* monoclinic sodium lutetium bismuth sulfide (Na2LuBiS4) [P2/m]: hybrid DFT (HSE06) calculated minimum vertical gap between the valence and conduction bands 2.92 eV